Calculated properties

formula, symmetry, system, functional, remark, result
Cs2SnBrI5, I4mm, -, PBEsol, -, formation energy -1.19 eV per atom
ZrPtSe4, P2/m, +3% uniaxial strain along [100], PBE0, -, calculated band gap 0.97 eV
1T-HfS2, P-3m1, "+1.6% biaxial strain in the (0001) plane, other dimensions held", GW (G0W0@LDA), -, calculated smallest direct gap 2.940 eV
Hg3ZnTe4, P-4m2, -1.2% biaxial strain in the (001) plane, HSE06, -, calculated smallest direct gap 0.230 eV
thortveitite-type Cu2P2O7, -, with the lattice vectors of Mn2P2O7, PBE, -, magnetic moment 0.18 μB per atom
CrTiCN, "Cm, no. 8", +2.4% (001) biaxial strain, PBEsol, -, longest distance from Ti to its first shell of neighbours 2.135 Å; strain normal to the (001) plane -1.361 %
Ga4B3P7, "Cm, no. 8", -, PBEsol+D3(BJ), doubtful: it includes the strain energy of another functional's geometry, formation energy -0.22 eV per atom
SnSi5C6, "P3m1, no. 156", -, revPBE, -, electron effective mass 0.42 electron masses